According to optB88-vdW, half-Heusler PdTiGe has a formation energy of -0.59 eV per atom. At the LDA level, Y4As3P (Pm-3m) shows a formation energy of -1.64 eV per atom. At the BLYP level, Al2RhNi (P4/mmm, No. 123) shows a formation energy of -0.84 eV per atom. According to rev-vdW-DF2, Cd3Pd2 (P-3m1, No. 164) has a formation energy of -0.27 eV per atom. According to PET-OMAD-S (machine-learned potential), ZnMg3Na4As4 (I-42m, No. 121) has a formation energy of -0.57 eV per atom. According to PBEsol, WMoC (Pmn2_1, No. 31) has a formation energy of -0.16 eV per atom. At the BLYP level, AgMo3 (Pm-3n, No. 223) shows a formation energy of 0.41 eV per atom. According to r2SCAN, Nb2TaTi (P4mm, No. 99) has a formation energy of 0.04 eV per atom. At the PBE level, VZrCSi (P4/mmm) (remark: doubtful: it includes the strain energy of another functional's geometry) shows a formation energy of -0.15 eV per atom. According to r2SCAN, TaTl3O4 (I-43m, No. 217) has a formation energy of -1.69 eV per atom. According to LDA, TiAgAl2 (P4/mmm) has a formation energy of -0.35 eV per atom. According to PBEsol, Ta3Ru2Ga (P4/mmm) has a formation energy of -0.23 eV per atom.